Simulation summary

Li4RuCo3O8 (R-3m) by PBE+U → calculated gap between occupied and unoccupied bands at the sampled k-points (may overestimate the band gap, reported as 0 below 0.1 eV) 0.00 eV
orthorhombic V₂NiBaO₇ (Pmmn) by r²SCAN → calculated gap between occupied and unoccupied bands at the sampled k-points (may overestimate the band gap, reported as 0 below 0.1 eV) 0.00 eV
cubic CrAlNaO₄ (P2₁3) by r²SCAN → calculated gap between occupied and unoccupied bands at the sampled k-points (may overestimate the band gap, reported as 0 below 0.1 eV) 1.61 eV
tetragonal ZnMn₂K₃F₉ (P4/mmm) by r²SCAN → calculated gap between occupied and unoccupied bands at the sampled k-points (may overestimate the band gap, reported as 0 below 0.1 eV) 1.83 eV
monoclinic RhCoBa₃O₆ (C2/c) by r²SCAN → calculated gap between occupied and unoccupied bands at the sampled k-points (may overestimate the band gap, reported as 0 below 0.1 eV) 0.26 eV
monoclinic Ag₃V₆O₁₃ (C2/m) by r²SCAN → calculated gap between occupied and unoccupied bands at the sampled k-points (may overestimate the band gap, reported as 0 below 0.1 eV) 0.00 eV
monoclinic TiCoY₂O₆ (P2₁/c) by PBE+U → calculated gap between occupied and unoccupied bands at the sampled k-points (may overestimate the band gap, reported as 0 below 0.1 eV) 1.02 eV
orthorhombic VCs₂O₃F (Pnma) by PBE+U → calculated gap between occupied and unoccupied bands at the sampled k-points (may overestimate the band gap, reported as 0 below 0.1 eV) 3.76 eV
monoclinic CoNa₂O₂ (C2/c) by PBE+U → calculated gap between occupied and unoccupied bands at the sampled k-points (may overestimate the band gap, reported as 0 below 0.1 eV) 1.08 eV
tetragonal Co₄ErB₄ (P4₂/nmc) by GGA-PBE (remark: 4f levels left out) → calculated gap between occupied and unoccupied bands at the sampled k-points (may overestimate the band gap, reported as 0 below 0.1 eV) 0.00 eV
trigonal CoWAs₈ (P3̄1c) by GGA-PBE → calculated gap between occupied and unoccupied bands at the sampled k-points (may overestimate the band gap, reported as 0 below 0.1 eV) 0.00 eV
trigonal Mn₂TiNa₆F₁₈ (P3̄m1) by PBE+U → calculated gap between occupied and unoccupied bands at the sampled k-points (may overestimate the band gap, reported as 0 below 0.1 eV) 3.02 eV